First-principles data

the gas-phase dissociative ionization e⁻ + VH(vinyl)3 → VH(vinyl)2⁺ (rearranged) + C2H3 + 2 e⁻; r²SCAN-D4//ωB97X-D3(BJ) (remark: not checked against measurements); thermodynamic threshold (T = 0 K): 8.14 eV
Zn-doped wurtzite BeO with Zn on 33.3% of cation sites, stress-free, one Be32Zn16O48 SQS, homogeneous ferroelectric reversal along the path through the layered-hexagonal nonpolar reference; r²SCAN+rVV10 (remark: not checked against measurements); energy barrier for polarization reversal: 259.9 meV per formula unit; energy of the switched state relative to the initial state, with the dopant sites unchanged: 1.2 meV per formula unit
amorphous In-Ga oxide (In:Ga = 1:2), O atom (bonded to 1 In and 2 Ga; to 2 Ga without the defect; 3.00 Å from the defect) at an O vacancy holding two H (charge +2; as one H on metal and a hydroxyl; the missing O was bonded to 2 In and 1 Ga; nearest metals Ga at 1.9 Å, In at 2.7 Å, Ga at 3.0 Å, Ga at 3.2 Å and In at 3.4 Å); r2SCAN meta-GGA (remark: not checked against measurements; a learned potential made the glass; without the cell's charged background, about 0.2 eV higher per unit of positive charge; with the core hole its sign may differ); initial-state O 1s core-level binding energy shift relative to the O average in the defect-free film: -0.01 eV; initial-state contribution to the O 1s binding energy shift, referenced to the same atom with no defect present: 1.16 eV
NiAl [Pm-3m, No. 221], vacancy-mediated migration of beryllium, Ni-site substitutional–vacancy pair, vacancy also on the Ni site; optB86b-vdW on r²SCAN geometries (remark: not checked against measurements); solute–vacancy binding energy (positive = attractive): 0.02 eV
rock-salt MgO, substitutional osmium impurity at the magnesium site, charge +2, spin 1, about D4h symmetry, nucleus: Mg with 6 O at 2.04 to 2.17 Å, 3.04 Å from the atom with the most spin, mean of 8 alike; r²SCAN on HSE06 geometries; ²⁵Mg quadrupolar coupling constant CQ: -2.56 MHz; atomic spin population (Voronoi partitioning): 0.003 electrons
amorphous HfO2 with 6.7 OH per nm², then modified (added HCl: 6.7 per nm²), recoil ejection of H3O from the surface, non-covalently held H3O, kicked as one body along the outward surface normal, O depth 0.41 Å from the topmost atom, 1.19 nm² cell, 0 K; RPBE on r²SCAN geometries (remark: not checked against measurements; it's an ion on the surface but leaves neutral, so this includes moving an electron; a learned potential made the glass); unrelaxed removal energy of neutral H3O (all atoms fixed): 5.84 eV
monoclinic ZrO2 [P2_1/c, No. 14], substitutional scandium impurity at the zirconium site, charge 0, spin 1/2, about C1 symmetry, nucleus: Zr with 7 O at 2.04 to 2.24 Å, 2.17 Å from the atom with the most spin; DD-PBE0 on HSE06 geometries (remark: a lower, rearranged state exists; the isotropic part is numerically unsure by about 3 MHz; the isotropic part lacks core polarization); isotropic ⁹¹Zr HFCC: 10.4 MHz
low-density a-InGaZnO4 model with ρ = 5.24 g·cm⁻³, O atom (neighbours Ga at 1.87 Å (which has 4 O), Zn at 1.89 Å (3 O), Zn at 2.06 Å (4 O), Zn at 2.12 Å (4 O); 3.26 Å from the defect) at an O vacancy (charge +2; the missing O was bonded to 2 Ga and 2 Zn; nearest metals Zn at 1.8 Å, Zn at 2.5 Å, Ga at 2.5 Å, Ga at 2.6 Å and Zn at 3.5 Å), broadened by 1 eV, energy scale aligned to the experimental peak of ZnO; r²SCAN with half a core hole (remark: such values missed their lab check; a learned potential made the glass; includes a lasting rearrangement of the glass); O K-edge XANES onset energy at σ = 0.25 Mb: 532.24 eV; O K-edge XAS centroid (528–548 eV): 539.30 eV; E_peak (O K-edge XAS, peak 1 of 4): 534.7 eV; energy of the 2nd of 4 peaks in the O K-edge XANES: 537.7 eV; O K-edge XANES peak position (peak 3 of 4): 541.7 eV; energy position of peak 4 of 4 in the O K-edge X-ray absorption near-edge structure: 547.3 eV
reaction Co(acac)3* → Co(CH3C(O)CC(CH3)O)(acac)2* + H* on Co/Si-terminated CoSi2(110), acac: acetylacetonate; RPBE//rev-vdW-DF2 (remark: this method puts whole depositions too far uphill); energy of reaction with all species adsorbed separately: -0.85 eV
amorphous oxide of Ga and Zn in the atomic ratio 5:1, Zn atom (bonded to 4 O; to 5 O without the defect; 2.11 Å from the defect) at an O vacancy (charge +2; the missing O was bonded to 2 Ga and 1 Zn; nearest metals Zn at 2.1 Å, Ga at 2.4 Å, Ga at 2.6 Å, Ga at 2.9 Å and Ga at 3.2 Å); LAK on r²SCAN geometries (remark: such values missed their lab check; a learned potential made the glass); ⁶⁷Zn C_Q: 25.9 MHz
beta-Si3N4 [P6_3/m, No. 176], germanium–titanium complex (Ge_Si–Ti_Si), q = 0; r2SCAN meta-GGA (remark: such values missed their lab check); initial-state shift in N 1s core-electron binding energy (ΔCEBE) from its perfect-crystal value, for a single atom 2.9 Å from the defect center: 0.07 eV; initial-state shift in N 1s core-electron binding energy (ΔCEBE) from its perfect-crystal value, for a single atom 3.0 Å from the defect center: 0.13 eV; initial-state shift in N 1s core-electron binding energy (ΔCEBE) from its perfect-crystal value, for a single atom 3.1 Å from the defect center: -0.38 eV; initial-state shift in Si 2p core-electron binding energy (ΔCEBE) from its perfect-crystal value, for a single atom 3.7 Å from the defect center: -0.04 eV; initial-state shift in N 1s core-electron binding energy (ΔCEBE) from its perfect-crystal value, for a single atom 3.9 Å from the defect center: 0.17 eV; initial-state ΔEB(Si 2p), defective minus perfect crystal, for a single atom 3.9 Å from the defect centre (lower signed value of 2 site types there): -0.14 eV
a 5-atom Nb cluster on bare θ-TaN(0001), ending in Ta, unreacted with the surface; r²SCAN+rVV10 (remark: this method missed its lab check; the program warned about an electronic state; the slab's magnetism may be an artefact); energy of the heaped or upright form relative to the flat-lying form: 1.49 eV
hydroxylated α-Al2O3(1-102) (4.1 terminal OH/nm², 4.1 bridging OH/nm²), O atom (bonded to H and C, and to Al of the surface; donating an H bond to O) of intact adsorbed acetic acid, surface coverage 0.82 nm⁻²; r²SCAN on r²SCAN+rVV10 geometries (remark: a bond of the surface opens); Bader charge on O in the ground state: -1.28 e; final-state Bader charge of O, including the core-hole charge: -0.80 e; increase in the adsorbate's Bader electron population with the core hole (an overestimate of the charge transfer): 0.27
hydrogen transfer from cyclo[CH2CHCHCHCHCHCHCH]* to the mixed Al–Cu-terminated η2-CuAl(001) surface (axes b < c < a), giving cyclo[CHCHCHCHCHCHCHCH]* + H*; optB88-vdW//rev-vdW-DF2 (remark: not checked against measurements); energy of reaction with all species adsorbed separately: -0.17 eV
amorphous In-Ga-Zn oxide (In:Ga:Zn = 2:3:1), O atom (bonded to 1 In and 2 Ga; 2.68 Å from the defect) at an O vacancy (charge +2; the missing O was bonded to 2 In and 1 Ga; nearest metals In at 2.1 Å, In at 2.4 Å, Ga at 2.8 Å, Ga at 3.1 Å and Zn at 3.3 Å); r2SCAN meta-GGA (remark: not checked against measurements; a learned potential made the glass; includes a lasting rearrangement of the glass; without the cell's charged background, about 0.2 eV higher per unit of positive charge; with the core hole its sign may differ); initial-state O 1s core-level binding energy shift relative to the O average in the defect-free film: -0.09 eV; initial-state contribution to the O 1s binding energy shift, referenced to the same atom with no defect present: 0.22 eV
perovskite polymorph of KNbO3, (111) thin film under +2% biaxial strain, SG Cm, pseudocubic a ≤ b ≤ c; DFT-LDA (remark: not checked against measurements); avg. Nb polar shift ∥ a: 0.107 Å; b component of the average Nb polar displacement: 0.097 Å; average polar displacement of Nb along c: 0.098 Å